splitting of Si(OSiH<sub>3</sub>)(CH<sub>3</sub>)<sub>2</sub>–OSiH<sub>3</sub> (a cluster mimicking low-k organosilica) at the Si–O bond by H<sub>2</sub>F<sub>3</sub>⁻ under aqueous conditions, 3 further explicit waters, etchant at 1 mol/L, associative path by ωB97M-V/C-PCM//B3LYP-D4 (remark: this method missed its lab check; the change with temperature is unreliable; a lower path may exist) -> log10 of the Eyring rate constant per bond (s⁻¹) at 80 °C and 1 M etchant -1.1
α-Al<sub>2</sub>O<sub>3</sub> (R-3c, rhombohedral), Be<sub>Al</sub>, net spin 1 μB at charge 0 and 0 μB at charge -1 by HSE -> transition level ε(0/−) measured from the VBM 1.18 eV, transition level ε(0/−) measured down from the CBM 6.93 eV
AlN, (H<sub>i</sub>–Ti<sub>Al</sub>) defect complex, net spin 1 μB at charge +1 and 0 μB at charge 0, in a metastable form at charge 0 by HISS (remark: one charge is never the lowest (negative U); a lower electronic state was found; this method missed its lab check) -> transition level ε(+/0) measured from the VBM 5.33 eV, transition level ε(+/0) measured down from the CBM 1.29 eV
pre-reaction complex of the gas-phase protonolysis NiCl<sub>2</sub> + CH<sub>3</sub>C(O)OH → Ni(CH<sub>3</sub>C(O)O)Cl + HCl, triplet by ωB97X-D3(BJ) -> Ni–Cl distance (bond broken in the reaction) 2.18 angstrom, MBO of the Ni–Cl bond that breaks in the reaction 0.83, H–O distance (bond broken in the reaction) 1.00 angstrom, MBO of the H–O bond that breaks in the reaction 0.86, Ni–O separation for the bond created by the reaction 1.99 angstrom, Ni–O Mayer BO (bond made in the reaction) 0.40
F-covered Si(100)-p(2×1) with all dimers doubly occupied (one F per dimer Si), surface Si atom (bonded to 3 Si, and to N of the adsorbate; 1.4 Å below the adsorbate-free surface's top heavy atom; one of 2 alike) beside reacted Zr(NMe2)4 (split into C4H12F2N2Zr (with F2 from the slab, with no bond to the surface) and 2 × C2H6N (on Si)), coverage 0.85 per nm² by r2SCAN ΔSCF on r2SCAN+rVV10 geometries (remark: its lab check passed, but had no case like this; other products may be lower) -> binding energy E<sub>b</sub> of the silicon 2p3/2 level with respect to the vacuum level of the surface without adsorbates (calibrated to one measured line) 106.10 eV, Si 2p3/2 CLS relative to the substrate component 0.56 eV, initial-state component of the Si 2p3/2 binding energy shift with respect to the substrate line 0.30 eV, final-state contribution to the Si 2p3/2 core-level shift relative to the substrate peak 0.26 eV
AlH2(CH3) adsorbed on Al-terminated Ni2Al3(10-11) by detailed balance with unit sticking on RPBE//rev-vdW-DF2 (remark: the same calculation in rev-vdW-DF2 missed its lab check on binding energies) -> log10(k<sub>des</sub>/s⁻¹) at 200 °C -2.7, log10(k<sub>des</sub>/s⁻¹) at 300 °C 0.7, log10(k<sub>des</sub>/s⁻¹) at 400 °C 3.1
one Y atom on free-standing monolayer 1H-MoS2 with Nb in place of one Mo, where it lands, in a periodic sheet of 81 atoms by r2SCAN+rVV10 -> E<sub>HOMO</sub> − E<sub>vac</sub> (atom side) -3.97 eV, absolute LUMO level on the vacuum scale, atom side -3.73 eV
Si0.5Ge0.5(100), with OH on each dimer's Si and H on its Ge, on alternate sides of the row, band of the Ge-H stretch of GeH bonded to Ge and two Si (one mode per cell) at the reacting site after the step O-H* + Hf(NMe2)4 → O-Hf(NMe2)3* + HNMe2, 1.2 nm² cell by GGA-PBEsol (remark: not checked against measurements; one random arrangement of the alloy; the product may have lower forms; rough, from few k-points) -> in-plane infrared intensity I<sub>x</sub> + I<sub>y</sub> per cell 110 km/mol
Ti(NMe2)4 adsorbed on bare θ-TaN(0001), ending in Ta, coverage 1.12 per nm², intact by r2SCAN+rVV10 (remark: the program warned about an electronic state; the surface is metastable, as it has a lower form; at best metastable, as a reacted form is lower in r2SCAN+rVV10) -> E<sub>def</sub>(surface) 0.30 eV, molecular deformation energy on adsorption 1.94 eV, adsorbate-slab interaction energy, excluding deformation energies -5.99 eV, E<sub>ads</sub>,nl (nonlocal dispersion part of the adsorption energy) -1.38 eV
MoOCl<sub>3</sub>* dissociation to MoCl<sub>3</sub>* + O* on CH<sub>3</sub>/Mo(110) with 7.1 CH<sub>3</sub> species/nm², 1.12 nm² cell by r2SCAN+rVV10//rev-vdW-DF2 (remark: the same calculation in rev-vdW-DF2 missed its lab check on clean surfaces' barriers; the saddle has no imaginary mode on a rigid slab; the layer rearranges into a higher form than its reference, and a lower one may exist; further bonds break past the saddle) -> transition-state energy referenced to the vapour-phase reactant -2.62 eV, E<sub>TS</sub>(covered) − E<sub>TS</sub>(clean), both relative to the gas phase 2.57 eV
monoclinic HfO2 (P21/c), Sc on Hf's site next to interstitial H, charge 0 by r²SCAN (remark: such values missed their lab check, which had only other elements; the frozen core may make Hf's shifts 10 to 20% too large) -> defect-induced change in the 4f binding energy of one hafnium atom 2.9 Å from the center of the defect (initial-state model, relative to the perfect crystal) 0.09 eV, initial-state Hf 4f core-level binding-energy shift relative to the perfect crystal (single atom 3.3 Å from the defect center, lower value of the 2 inequivalent sites at that distance) -0.04 eV, initial-state Hf 4f core-level binding energy shift relative to the pristine crystal for an atom 3.3 Å from the defect center (higher value of 2 inequivalent site types at that distance) 0.23 eV
beta-Ga<sub>2</sub>O<sub>3</sub> (C2/m, monoclinic), Se<sub>O</sub>, charge +2, on the O site with 3 Ga at 1.84 to 1.94 Å, atom: Se with 1 O at 1.86 Å and 3 Ga at 2.35 to 2.68 Å, part of the defect by r²SCAN -> net Bader charge on Se in the ground state -0.02 e
Ti3SiC2 (P63/mmc), O trapped at a vacancy of Ti, the lowest of the inequivalent Ti sites, O next to 3 Ti, one Si atom moved from its own site to a site of Ti, including the vacancy's formation, O taken from O2 gas, removed Ti referred to the pure element by PBEsol on rescaled r2SCAN geometries (remark: not checked against measurements) -> solution energy without ZPE correction 1.11 eV, solution energy including r2SCAN zero-point energy 1.14 eV
amorphous indium gallium oxide with an atomic In:Ga ratio of 1:5, O atom (bonded to 3 Ga; 2.48 Å from the defect) at an O vacancy holding two H (charge 0; as two H on metals; the missing O was bonded to 1 In and 2 Ga; nearest metals Ga at 2.0 Å, In at 2.0 Å, Ga at 2.4 Å, Ga at 3.0 Å and Ga at 3.2 Å) by LAK on r2SCAN geometries (remark: such values missed their lab check; a learned potential made the glass) -> ¹⁷O quadrupole coupling C_Q (eQV_zz/h) 4.00 MHz
GaN, (H<sub>i</sub>–Ca<sub>Ga</sub>) defect complex, in its lowest form at each charge by HSE (remark: not checked against measurements) -> lowest principal value of the defect elastic dipole, q = +1, Fermi energy at the valence-band maximum (expansion positive) 14.3 eV, intermediate principal value of the elastic dipole tensor (positive = expansive) for charge state +1, Fermi level at the VBM 18.6 eV, largest principal value of the elastic dipole tensor in charge state +1 with the Fermi level at the VBM (positive for lattice expansion) 19.2 eV
a 4-atom Nb cluster on monolayer MoTe2, lowest form found, unreacted with the surface by GGA-PBEsol (remark: the same calculation in r2SCAN+rVV10 missed its lab check) -> formation energy per atom relative to the bulk metal 2.84 eV
In-Ga-Zn oxide (amorphous, 3:1:1 metal atomic ratio), O atom (neighbours Ga at 1.90 Å (which has 5 O), In at 2.01 Å (4 O), In at 2.03 Å (5 O); 2.67 Å from the defect) at an O vacancy (charge 0; the missing O was bonded to 4 In; nearest metals In at 1.9 Å, In at 2.3 Å, In at 2.6 Å, In at 2.6 Å and In at 2.8 Å) by HSE06 on r2SCAN geometries (remark: such values missed their lab check; a learned potential made the glass; it may ionize in a larger cell) -> ¹⁷O quadrupole coupling C_Q (eQV_zz/h) 5.94 MHz, η (EFG) 0.23
gaseous SbH2Br, name: bromodihydridoantimony by binary-encounter-Bethe (BEB) theory on G0W0 levels//ωB97X-D3(BJ) (remark: not checked against measurements) -> k<sub>iz</sub> (Maxwellian, T<sub>e</sub> = 2 eV) 4.2e-16 m³/s, k<sub>iz</sub> (Maxwellian, T<sub>e</sub> = 3 eV) 3.3e-15 m³/s, k<sub>iz</sub> (Maxwellian, T<sub>e</sub> = 5 eV) 1.9e-14 m³/s, k<sub>iz</sub> (Maxwellian, T<sub>e</sub> = 10 eV) 8.8e-14 m³/s
surface dissociation step SiI<sub>4</sub>* + * → SiI<sub>3</sub>* + I* on Co/Si-terminated CoSi<sub>2</sub>(110) by rev-vdW-DF2 (remark: this method missed its lab check) -> forward activation barrier from the adsorbed reactant 0.05 eV, transition-state energy referenced to the vapour-phase reactant -1.21 eV
GaAl<sub>3</sub>P<sub>4</sub> (P-43m, cubic), Be<sub>Ga</sub>, an ordered alloy by r2SCAN with HSE06 band edges (remark: this method missed its lab check) -> most positive thermodynamically stable charge state 0.00 e, lowest stable charge state -1 e
gaseous AlMe3(CO), name: carbonyltrimethylaluminium by G0W0@ωB97X-D3(BJ)//ωB97X-D3(BJ) -> IE of occupied level 1, numbered from the top with degenerate levels merged 9.8 eV
Si–Si bond cleavage by water in the Si cluster model SiF<sub>3</sub>-SiH<sub>2</sub>F in the aqueous phase, 3 further explicit waters, in pure water, associative path by r2SCAN-D4/SMD//B3LYP-D4 (remark: this method missed its lab check) -> free energy of the pre-reaction complex with respect to the isolated reactants at 25 °C 0.6 kJ mol⁻¹, Gibbs energy of activation for TS1 measured from the separated reactants (Si-O formation and H transfer, 25 °C) 40.8 kJ mol⁻¹, Gibbs free energy of the intermediate (adduct) relative to the separated reactants at 25 °C -5.7 kJ mol⁻¹, G<sub>rel</sub> of TS2 (Si–Si scission + 3 H transfers, 25 °C, zero at isolated reactants) 77.9 kJ mol⁻¹, ΔG<sub>PC</sub> relative to isolated reactants (T = 25 °C) -109.1 kJ mol⁻¹
N atom on hexafluoroacetylacetonate-precovered Ir(111), 1.9 hfac per nm², 1.61 nm² cell, hfac: hexafluoroacetylacetonate by optB88-vdW//rev-vdW-DF2 (remark: the same calculation in rev-vdW-DF2 missed its lab check on clean surfaces) -> ΔE<sub>f</sub> [NH<sub>3</sub>(g)/H<sub>2</sub>(g) reference] 0.60 eV
bare Ta(110), ordered monolayer of the phosphonic acid C12H11O3P (R-PO(OH)2 → RPO3H* + ½ H2, R = biphenyl-4-yl), 4.35 molecules per nm², 2 per cell by optB88-vdW on rev-vdW-DF2 geometries (remark: this kind of calculation missed its lab check; such changes were mostly too negative; noisy by about 0.05 eV) -> WF shift vs. uncoated substrate -2.46 eV
protolytic elimination of HCl from SnCl<sub>2</sub>F<sub>2</sub> + HF to form SnClF<sub>3</sub> in the gas phase by PBE0-D3(BJ)//ωB97X-D3(BJ) (remark: the same calculation in ωB97M-V missed its lab check on activation energies) -> activation enthalpy ΔH‡ at 298 K for the singlet pathway from isolated reactants 46.1 kJ mol⁻¹
beta-Si3N4 (P63/m), Mg on Si's site next to Mg on Si's site, in its lowest form at each charge by DD-r2SCAN (remark: the pair may not be bound; the supercell may bias an open shell's anisotropy; not checked against measurements) -> change in formation energy per unit tensile biaxial strain in the (001) plane for charge state -3 with the Fermi level at the valence band maximum -457 meV/%, strain derivative of the defect formation energy for uniaxial stress along [100] (tensile strain positive), charge state -3, E<sub>F</sub> at the VBM, minimum over defect orientations -203 meV/%, upper limit over orientations of the formation energy vs. tensile strain slope, uniaxial stress along [100], charge -3, Fermi energy at the valence band edge -86 meV/%
O-vacancy center near the interface of a nitrided SiO<sub>2</sub> gate dielectric on polar-oriented 4H-SiC, 2.1 Å into the amorphous SiO2 from interface 1, the Si face, (0001), of 4H-SiC against nitrided SiO2, total charge 0, reaction: Si-Si + HF → Si-F + H-Si by RPBE + transition-state theory with a kT/h prefactor (remark: one path at one site in one model; an end point may not be fully relaxed; not checked against measurements) -> lg(k<sub>f</sub>/s⁻¹), ZPE-corrected, at 125 °C 2.7, lg(k<sub>f</sub>/s⁻¹), ZPE-corrected, at 400 °C 7.1, log10(k<sub>reverse</sub> [s⁻¹]) at 125 °C, incl. ZPE -22.1, log10(k<sub>reverse</sub> [s⁻¹]) at 400 °C, incl. ZPE -7.5
4H-SiC, complex of a vanadium substitutional on Si and a F substitutional on C, 4H polytype, charge 0, spin 1, on the hexagonal site of Si and the quasi-cubic site of C, about Cs symmetry, nucleus: C with 3 Si at 1.85 to 1.87 Å and 1 V at 2.01 Å, 2.01 Å from the atom with the most spin, mean of 2 alike by HSE -> ¹³C isotropic hyperfine parameter a<sub>iso</sub> -14.5 MHz, b(¹³C) (where A∥ = a + 2b) 0.43 MHz, site spin magnetisation (Voronoi-cell integration) -0.016 electrons, s-projected spin magnetization within the atom's PAW sphere -0.005 electrons, site-projected net spin of p character (PAW sphere) -0.026 electrons
ZrN (Fm-3m), Cd migration by the vacancy mechanism, on Zr's site, paired with a vacancy of Zr, rich limits set by the pure elements or spontaneous vacancies, ignoring other compounds by RPBE on r2SCAN geometries (remark: the same calculation in r2SCAN missed its lab check; diffusion in real samples may be far faster) -> E<sub>a</sub> for diffusion, equilibrium c<sub>v</sub>, Zr-rich 5.66 eV, E<sub>a</sub> for diffusion, equilibrium c<sub>v</sub>, N-rich 3.69 eV
Ta<sub>4</sub>N<sub>3</sub> (I4/mmm, tetragonal), In<sub>N</sub>, vacancy-ordered rock-salt structure, the lowest of the inequivalent sites by PBEsol on r2SCAN geometries (remark: not checked against measurements) -> heat of solution of indium (references: bulk In, N<sub>2</sub>) 10.69 eV
W<sub>2</sub>C (P-31m, trigonal), interstitial Ir (Ir<sub>i</sub>) diffusion by r²SCAN (remark: not checked against measurements) -> E<sub>m</sub> in the (001) plane 1.31 eV, migration energy for three-dimensional diffusion 2.32 eV, highest saddle-point energy along the Ir diffusion path relative to bulk Ir 6.15 eV
a Si dangling bond (backed by two Si and one O) near the interface of SiO2 on Si(001) (model 3), 0.7 Å into the Si from interface 2, total charge 0, reaction: Si-H + H′2 → Si-H′ + HH′ by r2SCAN+rVV10 + transition-state theory with a kT/h prefactor (remark: one path at one site in one model; the same calculation in HSE06 missed its lab check) -> lg(k<sub>f</sub>/s⁻¹), ZPE-corrected, at 125 °C -4.7, lg(k<sub>f</sub>/s⁻¹), ZPE-corrected, at 400 °C 2.7